DFT results

r2SCAN-L predicts that a neutral Ga vacancy (site 2 of 5) in Sr2MgGa7 (P-4m2) (30-atom cell, from the pure elements) (remark: doubtful: it includes the strain energy of another functional's geometry) has a ΔEf of 0.64 eV.
HISS gives La2Au3Al4Ge (P-4m2) a density of electronic states g(E) within roughly 0.4 eV on either side of the Fermi level of 0.301 states/eV per atom.